Calculated properties

According to r²SCAN+rVV10, BaPbTe2 in R-3m has a magnetic moment of 0.0 Bohr magnetons per atom.
According to r²SCAN, rhombohedral BaPdH₆ in R3̄m, #166 has a magnetic moment of 0.0 Bohr magnetons per atom.
At the r²SCAN level, KNa2Ag3As2 in R-3m shows a magnetic moment of 0.0 Bohr magnetons per atom.
At the r²SCAN level, rhombohedral K₃AlZrBr₁₀ in R3m, #160 shows a magnetic moment of 0.0 Bohr magnetons per atom.
At the optB86b-vdW level, triclinic CuSnF₆ in P1̄, #2 (remark: the magnetic order is undecided) shows a magnetic moment of 0.1 Bohr magnetons per atom.
According to PBE, tetragonal KAgCl₄ in I4/mcm, #140 has a magnetic moment of 0.0 Bohr magnetons per atom.
According to r²SCAN, orthorhombic YBiAl₂O₆ in Pmc2₁, #26 has a magnetic moment of 0.0 Bohr magnetons per atom.
At the r²SCAN+rVV10 level, trigonal BiPtSe in P3̄m1, #164 shows a magnetic moment of 0.0 Bohr magnetons per atom.